When CuLaSrSi<sub>3</sub> (Fmmm, no. 69) is calculated with r²SCAN, the ε<sub>1</sub> at 633 nm is 10 and the imaginary part of the dielectric constant at a wavelength of 633 nm is 13.